DFT results

Q: What does r²SCAN+rVV10 give for the reaction Si-C + NH3 → Si-NH2 + H-C of one molecule with one Si-C bond in amorphous SiBCN (hydrogen content 8 at.%, cell composition Si₂₈B₂₄N₅₄C₈H₁₀) (at the top of the barrier for cleaving one typical 1.88 Å bond between the attacked Si center with 3 N and 1 C ligands and a leaving C connected to 1 B and 3 Si at 77, 99 and 115 degrees to that bond) (remark: the glass is a bond-switching model; other bonds change too; the highest of 2 saddles; the H passes by way of another atom; a higher saddle may lie on the way; the search may have missed a lower form)?
A: The magnitude of the imaginary frequency with all other glass atoms fixed is 948 cm⁻¹, the interatomic distance from the attacked Si center to the leaving-group C is 2.16 Å, the r(Si_attacked–N_molecule) is 1.88 Å, the separation between the incoming molecule's N and the transferred H is 1.53 Å and the distance d(C–H) between the leaving and transferred atoms is 2.93 Å.

Task: estimate the CCSD(T)//ωB97X-D3(BJ) result for dissociative electron attachment to gas-phase SiH₂ yielding SiH⁻ + H (remark: not checked against measurements).
Answer: thermochemical threshold at 0 K 2.00 eV

Task: estimate the transition-state theory on rev-vdW-DF2//r²SCAN+rVV10 result for the reaction MoCl5 → MoCl4* + Cl* at a full inhibitor layer of aniline (bound by aniline → C6H6N* + H*; 2.7 per nm²) on bare NiSi(010), in the setting Pnma, whose b is the shortest axis (1.13 nm² cell, gas at 10 Pa) (remark: not checked against measurements; an unconfirmed saddle; the slab has a lower form; with estimated vibrations).
Answer: Arrhenius parameter Ea for the rate constant from the adsorbed state at 400 °C 0.26 eV, lg(k/s⁻¹) for the reaction starting from the adsorbed state, 400 °C 11.3, log10 of the backward rate constant (s⁻¹) at 400 °C 10.2 and log10 of the forward turnover frequency in s⁻¹ at 400 °C, neglecting the reverse reaction 4.1

Task: estimate the PBEsol on HSE06 geometries result for a pair made of a F-for-O substitution and interstitial N in monoclinic HfO₂ (charge +1, spin 1/2, on the O site with 3 Hf at a mean 2.08 Å, about C1 symmetry, nucleus: O with 4 Hf at 2.13 to 2.27 Å, 2.77 Å from the atom with the most spin) (remark: this charge is never the stable one).
Answer: isotropic ¹⁷O HFCC -13.6 MHz, ¹⁷O anisotropic hfi parameter (A∥ − a)/2 -5.21 MHz, oxygen-17 quadrupole coupling constant (QCC) -0.83 MHz and spin-up minus spin-down electron count in the atom's Voronoi cell 0.034 electrons

Q: What does HSE06 on r²SCAN geometries give for an O atom (bonded to 1 In, 2 Ga and 1 Zn; to 2 Ga and 2 Zn without the defect; 2.83 Å from the defect) at interstitial H (charge -1; as a hydroxyl; nearest metals Zn at 2.4 Å, Ga at 2.6 Å, Ga at 2.7 Å, Zn at 3.0 Å and Ga at 3.0 Å) in amorphous In-Ga-Zn-O (In:Ga:Zn = 1:1:2) (remark: such values missed their lab check; a learned potential made the glass; metals trap two of the electrons, and in HSE06 such forms are almost never as stable as charge +1)?
A: The oxygen-17 quadrupolar coupling C_Q is 3.46 MHz.

Task: estimate the ωB97M-V//ωB97X-D3(BJ) result for gaseous Nb(NMe2)4 (name: tetrakis(dimethylamido)niobium) (remark: not checked against measurements; a ground state's spin is unsure; the ion is at best metastable).
Answer: adiabatic electron affinity -0.25 eV and vertical detachment energy (VDE) of the anion 0.22 eV

Task: estimate the rev-vdW-DF2 with spin-orbit coupling result for a 5-layer stack of MoS2 in AbA BcB CbC BcB CbC stacking (stacking sequence read from the bottom up, capital letters denote anions) (remark: not checked against measurements).
Answer: vacuum-aligned VBM at Γ (upper-side vacuum) -5.549 eV, contribution of layer 1 from the bottom to the valence band maximum 6 %, contribution of layer 2 from the bottom to the valence band maximum 27 %, contribution of layer 3 from the bottom to the valence band maximum 37 %, contribution of layer 4 from the bottom to the valence band maximum 25 % and contribution of layer 5 from the bottom to the valence band maximum 5 %

Task: estimate the r²SCAN+rVV10 result for monolayer MoS₂ capped with two WS₂ layers in an overall AbA BaB AbA registry (stacking listed bottom to top, anions in uppercase, layers strained to a common in-plane lattice constant) (remark: not checked against measurements).
Answer: CBM weight on layer 2 from the bottom 0.00 % and CBM weight on layer 3 from the bottom 0.00 %